First-principles data

| formula | system | functional | remark | result |
|---|---|---|---|---|
| α-cristobalite SiO2(101) with a single-silanol density of 4.9 nm⁻² | reaction O-H* + SiF4 → O-SiF3* + HF (first ligand exchange), calculated in a cell of 1.63 square nanometers | HSE06-D3(BJ)//r²SCAN+rVV10 with a CCSD(T) cluster correction | not checked against measurements | ΔE_ads of the pre-reaction complex (negative when bound) -0.31 eV; reaction energy from separated reactants to separated products 0.01 eV; E(adsorbed products before desorption) − E(separated reactants) -0.30 eV; desorption energy of the gas-phase product 0.31 eV |
| amorphous Si3N4 with 4.3 NH2 and 4.3 NH per nm² | etch step (*N)3Si(OH) + H2O(g) → (*N)2Si(OH)2 + *NH (H2O breaking the Si-N back bond, with a neighbouring group of the surface as the proton's relay), at the Si that starts bonded to O at 1.65, N at 1.73, N at 1.78 and N at 1.79 Å, whose 1.73 Å bond breaks, 1.16 nm² cell | RPBE//r²SCAN+rVV10 | not checked against measurements; one patch of a glass that a learned potential made; one site of one small amorphous model; the surface is metastable, as it has a lower form | ΔE_ads prior to reaction (< 0 when bound) -0.32 eV; ΔE_r for the best of the sites examined (separated reactants to product) -1.13 eV |
| H-covered Ge(111) with one adatom bound to each topmost Ge | etch step (*Ge)2GeF2 + H2O(g) → (*Ge)GeF2(OH) + *GeH (H2O breaking the Ge-Ge back bond; once the site has reacted with 1 HF), computational cell spanning 1.25 nm² in the surface plane | r²SCAN+rVV10 | not checked against measurements | ΔE_ads prior to reaction (< 0 when bound) -0.36 eV; relative energy of the product (separated reactants = 0) 0.17 eV |
| F-terminated Si(100)-(2×1) (one F per dimer atom) | etch step (*Si)2(*SiF)SiF + Cl2(g) → (*Si)2SiClF + *SiClF (Cl2 breaking the Si-Si dimer bond), computational cell spanning 1.18 nm² in the surface plane | rev-vdW-DF2//r²SCAN+rVV10 | not checked against measurements | ΔE_ads prior to reaction (< 0 when bound) -0.19 eV |